DFT results

r²SCAN+D3(BJ)-ATM gives Al₃As₂P in Cmc2₁, #36 (remark: doubtful) a mean electron mass of 0.31 electron masses.
mBJ gives CdAl₂S₄ (cadmium thioaluminate) in C2, #5 a mean electron mass of 0.34 electron masses.
GFN1-xTB (tight binding) gives B₄P₃N in P6₃mc, #186 a mean electron mass of 0.97 electron masses.
PBE+D4 gives a sheet of BiSbS₃ in Cm, #8 (2 layers) a mean electron mass of 0.32 electron masses.
PBEsol+D3(BJ) gives a sheet of CuI (copper(I) iodide) in P3m1, #156 (2 layers) a mean electron mass of 0.31 electron masses.
r²SCAN+D3(BJ) gives a sheet of niobium molybdenum rhenium sulfide NbMoReS₆ in Cm, #8 (1 layer) (remark: doubtful) a mean electron mass of 0.77 electron masses.
DFT-PBEsol gives CsAg3Cl4 in Pm-3m a mean electron mass of 0.28 electron masses.
DFT-PBE gives orthorhombic calcium zirconate a mean electron mass of 0.85 electron masses.
DFT-PBEsol predicts that a sheet of Mo₄Se₃STe₄ has a mean electron mass of 2.35 electron masses.
DFT (LDA) predicts that MoWS₂Se₂ in Cm, #8 (remark: doubtful) has a mean electron mass of 0.55 electron masses.
DFT (LDA) predicts that Sc2AlInN4 in Pmm2 has a mean electron mass of 0.55 electron masses.
DFT-PBE gives Y6TaNbO14 in C2/m (remark: doubtful) a mean electron mass of 2.50 electron masses.